DFT results

LAK with a full core hole on r2SCAN geometries run on low-density amorphous InGaZnO4 (5.24 g/cm³), O atom (of a hydroxyl; neighbours Ga at 2.09 Å (which has 5 O), Ga at 2.10 Å (5 O), Zn at 2.15 Å (4 O); H at 0.968 Å; 0.97 Å from the defect) at interstitial H (charge +1; as a hydroxyl; nearest metals Ga at 2.4 Å, Ga at 2.5 Å, Ga at 2.5 Å, Ga at 2.6 Å and Zn at 2.8 Å), broadened by 1 eV, energy scale aligned to the experimental peak of ZnO (remark: not checked against measurements; a learned potential made the glass) finished: O K-edge XAS peak cross-section (1st of 2 peaks) = 1.60 Mb, O K-edge XAS peak cross-section (peak 2 of 2) = 0.73 Mb